HSE06 on r²SCAN geometries predicts that an O atom (bonded to 2 Ga and 1 Zn; 3.57 Å from the defect) at an O vacancy (charge 0; the missing O was bonded to 2 Ga and 1 Zn; nearest metals Ga at 1.0 Å, Ga at 2.0 Å, Zn at 2.4 Å, Zn at 3.1 Å and Zn at 3.6 Å) in non-crystalline In–Ga–Zn oxide with [In]:[Ga]:[Zn] = 1:3:6 (remark: such values missed their lab check; a learned potential made the glass) has a quadrupole coupling C_Q of ¹⁷O of 5.02 MHz.
LAK on r²SCAN geometries predicts that an O atom (bonded to 2 Ga and 2 Zn; 3.12 Å from the defect) at an O vacancy with one H 2.6 Å away (charge -1; as H on metal; the missing O was bonded to 4 Zn; the metals nearest to the vacant site are Zn at 1.5 Å, Zn at 1.6 Å, Zn at 1.8 Å, Zn at 2.1 Å and Zn at 3.5 Å) in a-Ga-Zn-O (cation ratio Ga:Zn = 1:2) (remark: such values missed their lab check; a learned potential made the glass; metals trap two of the electrons, and in HSE06 such forms are almost never as stable as charge +1) has a quadrupole coupling C_Q of ¹⁷O of 2.07 MHz.
LAK on r²SCAN geometries predicts that an O atom (bonded to 2 Ga and 1 Zn at 1.82 to 2.01 Å) in a-Ga-Zn-O (cation ratio Ga:Zn = 1:1) (sample 3, generated by quenching, no defect introduced) (remark: such values missed their lab check; a learned potential made the glass) has a quadrupole coupling C_Q of ¹⁷O of 5.41 MHz.
LAK on r²SCAN geometries predicts that an O atom (bonded to 2 Ga; 3.30 Å from the defect) at an O vacancy holding one H (charge +1; as H on metal; the missing O was bonded to 3 Ga; nearest metals Ga at 1.9 Å, Ga at 2.3 Å, Ga at 2.7 Å, Ga at 2.9 Å and Ga at 2.9 Å) in a-In-Ga-O (cation ratio In:Ga = 1:2) (remark: such values missed their lab check; a learned potential made the glass) has a quadrupole coupling C_Q of ¹⁷O of -6.39 MHz.
LAK on r²SCAN geometries predicts that an O atom (bonded to 2 Ga and 1 Zn; 3.56 Å from the defect) at an O vacancy (charge 0; the missing O was bonded to 3 Ga; nearest metals Ga at 1.6 Å, Ga at 1.7 Å, Ga at 2.1 Å, Zn at 2.8 Å and Ga at 3.0 Å) in a-Ga-Zn-O (cation ratio Ga:Zn = 5:1) (remark: such values missed their lab check; a learned potential made the glass) has a quadrupole coupling C_Q of ¹⁷O of 5.32 MHz.
LAK on r²SCAN geometries predicts that an O atom (bonded to 2 In and 1 Zn; 3.21 Å from the defect) at an O vacancy (charge +2; the missing O was bonded to 2 In and 1 Zn; nearest metals In at 2.4 Å, Zn at 2.6 Å, In at 2.8 Å, In at 3.0 Å and In at 3.1 Å) in a-In-Zn-O (cation ratio In:Zn = 2:1) (remark: such values missed their lab check; a learned potential made the glass) has a quadrupole coupling C_Q of ¹⁷O of 4.01 MHz.
r²SCAN gives an O atom (bonded to 2 In and 1 Ga; 2.79 Å from the defect) at an O vacancy holding one H (charge -1; as H on metal; the missing O was bonded to 1 In, 1 Ga and 2 Zn; nearest metals Zn at 1.8 Å, Zn at 1.9 Å, Ga at 2.1 Å, In at 2.4 Å and In at 3.4 Å) in non-crystalline In–Ga–Zn oxide with [In]:[Ga]:[Zn] = 2:3:1 (remark: such values missed their lab check; a learned potential made the glass; metals trap two of the electrons, and in HSE06 such forms are almost never as stable as charge +1) a quadrupole coupling C_Q of ¹⁷O of 5.96 MHz and a field-gradient asymmetry η of 0.50.
LAK on r²SCAN geometries predicts that an O atom (bonded to 3 Ga; 3.91 Å from the defect) at an O vacancy (charge +2; the missing O was bonded to 3 Ga; nearest metals Ga at 1.9 Å, Ga at 2.2 Å, Ga at 2.9 Å, Ga at 3.0 Å and Ga at 3.2 Å) in Ga2O3 (amorphous) (remark: such values missed their lab check; a learned potential made the glass; includes a lasting rearrangement of the glass) has a quadrupole coupling C_Q of ¹⁷O of 5.48 MHz.